{"compound": "Sc3CrS6", "space_group": "#148", "method": "r2SCAN+rVV10", "formation energy [eV per atom]": -1.95}
{"compound": "BaLaNi2As2", "space_group": "#164", "method": "DFT-PBEsol", "formation energy [eV per atom]": -0.93}
{"compound": "Ba2Cu3AgO4", "space_group": "#12", "method": "DFT-r2SCAN", "formation energy [eV per atom]": -1.48}
{"compound": "Ga5N2PAs2", "space_group": "#160", "method": "DFT-HSE06", "remark": "doubtful: it includes the strain energy of another functional's geometry", "formation energy [eV per atom]": -0.18}
{"compound": "La3Ag2Zn", "space_group": "#123", "method": "DFT-HSE06", "remark": "doubtful: it includes the strain energy of another functional's geometry", "formation energy [eV per atom]": -0.31}
{"compound": "Zr12AlGaO2", "space_group": "R-3", "method": "SevenNet-0 (machine-learned potential)", "formation energy [eV per atom]": -0.71}
{"compound": "BaCuBSe3", "space_group": "#12", "method": "DFT-PBEsol", "formation energy [eV per atom]": -0.71}
{"compound": "V3RhPt4", "space_group": "#38", "method": "MACE-MPA-0 (machine-learned potential)", "formation energy [eV per atom]": -0.49}
{"compound": "PtSnTe", "space_group": "Pca21", "method": "BEEF-vdW", "remark": "doubtful: it includes the strain energy of another functional's geometry", "formation energy [eV per atom]": -0.45}
{"compound": "LaRu2GeP", "space_group": "#107", "method": "DFT-PBEsol", "formation energy [eV per atom]": -0.93}
{"compound": "CaZn3Al", "space_group": "#107", "method": "PET-MAD-S 1.6 (machine-learned potential)", "formation energy [eV per atom]": -0.27}
{"compound": "Co6HfTi2Si6", "space_group": "#69", "method": "DFT-r2SCAN", "formation energy [eV per atom]": -0.60}
{"compound": "Fe3Co3NiPt", "space_group": "#12", "method": "N12", "formation energy [eV per atom]": -0.02}
{"compound": "PuOF", "space_group": "#129", "method": "DFT-r2SCAN", "remark": "doubtful: it includes the strain energy of another functional's geometry", "formation energy [eV per atom]": -3.85}
{"compound": "Ti5NbZn6", "space_group": "#71", "method": "DFT-HSE06", "remark": "doubtful: it includes the strain energy of another functional's geometry", "formation energy [eV per atom]": -0.20}
{"compound": "HfNbMnCo", "space_group": "#216", "method": "DFT-PBEsol", "formation energy [eV per atom]": -0.19}
{"compound": "Rb2CdF2Cl2", "space_group": "#139", "method": "DFT-HSE06", "formation energy [eV per atom]": -2.21}
{"compound": "TiRh2Al", "space_group": "I4/mmm", "method": "DFT-PBEsol", "formation energy [eV per atom]": -1.00}
{"compound": "Ca2MgTl4Al2", "space_group": "#12", "method": "DFT-PBEsol", "formation energy [eV per atom]": -0.18}
{"compound": "FrAuSe", "space_group": "Cmcm", "method": "DFT-r2SCAN", "formation energy [eV per atom]": -0.85}
{"compound": "Ga6N2As3Sb", "space_group": "Pmm2", "method": "PET-OMat-S (machine-learned potential)", "formation energy [eV per atom]": -0.14}
{"compound": "MnFeNi2", "space_group": "#160", "method": "SevenNet-l3i5 (machine-learned potential)", "formation energy [eV per atom]": 0.02}
{"compound": "InAl2As3", "space_group": "#36", "method": "SevenNet-0 (machine-learned potential)", "formation energy [eV per atom]": -0.41}
{"compound": "CoMg3In", "space_group": "P4/mmm", "method": "rVV10", "formation energy [eV per atom]": 0.21}
{"compound": "Y2Sc6AlGaN10", "space_group": "C2", "method": "DFT-PBEsol", "formation energy [eV per atom]": -1.68}
{"compound": "NaRuO3", "space_group": "C2/m", "method": "MACE-MPA-0 (machine-learned potential)", "remark": "doubtful: it relaxed to a cell whose proportions differ from the given one's by over 8%", "formation energy [eV per atom]": -1.31}
{"compound": "Rh5Co", "space_group": "#164", "method": "r2SCAN+rVV10", "remark": "doubtful: it includes the strain energy of another functional's geometry", "formation energy [eV per atom]": 0.03}
{"compound": "Ag4Hg2SiGeSe4Te4", "space_group": "C2", "method": "PET-OMAD-S (machine-learned potential)", "formation energy [eV per atom]": -0.12}
{"compound": "ZrCoSi", "space_group": "Pnma", "method": "DFT (LDA)", "remark": "doubtful: it includes the strain energy of another functional's geometry", "formation energy [eV per atom]": -0.95}
{"compound": "Ca8PtIn2", "space_group": "#12", "method": "OFR2", "remark": "doubtful: it includes the strain energy of another functional's geometry", "formation energy [eV per atom]": -0.42}
{"compound": "Ba2SrLaRuZnO8", "space_group": "#38", "method": "DFT-HSE06", "formation energy [eV per atom]": -2.39}
{"compound": "ordered PdGe0.5Si0.5", "space_group": "#4", "method": "BLYP", "remark": "doubtful: it includes the strain energy of another functional's geometry", "formation energy [eV per atom]": -0.08}